Calculated properties

| Formula | Case | Theory | Remark | Mean initial-state ΔBE(Hf 4f) relative to the a-HfO<sub>2</sub> interior average [eV] | Lower end of the range of initial-state Hf 4f binding energy shifts from the average line inside the amorphous HfO<sub>2</sub> [eV] | Maximum initial-state Hf 4f core-level shift relative to the mean line inside the amorphous HfO<sub>2</sub> [eV] |
|---|---|---|---|---|---|---|
| amorphous HfO2 on monolayer WS2 | model's 22 Hf atoms bonded to seven O in the amorphous HfO2 in a stack | PBEsol on HSE06+D3(BJ) geometries | atoms' shifts narrowly missed their lab check; one small model of the interface; the frozen core made Hf's shifts 21% too large in test molecules | 0.05 | -0.46 | 0.49 |
| amorphous HfO2 on amorphous SiO2 (model 2) | model's 20 Hf atoms bonded to six O in the amorphous HfO2 in a stack | PBEsol on HSE06 geometries | atoms' shifts narrowly missed their lab check; one small model of the interface; the frozen core made Hf's shifts 21% too large in test molecules | -0.02 | -0.63 | 0.42 |